Simulation summary

At the SOGGA level, a (010)-oriented silver gallium telluride surface in P2₁/c (film 12.2 angstroms in thickness) (remark: doubtful: it includes the strain energy of another functional's geometry) shows a surface energy per unit area of 0.26 J m-2.
At the HSE06+D3(BJ) level, a free-standing 2D crystal of AuGaTe₂ in Ibam (thickness 1 layer) shows a theoretical lowest direct bandgap of 1.931 eV and a mh* (harmonic average over directions) of 0.268 mₑ.
At the r2SCAN+rVV10 level, a neutral Co-on-Cu antisite in ScCoCuSn in F-43m (32-atom cell) shows a spin polarization P close to the Fermi level of -47.50 %, a net μ_spin per cell of 12.12 μB and a maximum local spin moment of 1.570 μB.
At the PET-OMat-S (machine-learned potential) level, Ir₃Ni₄ in I4/mmm shows a cell volume per atom of 12.5 Å³ per atom.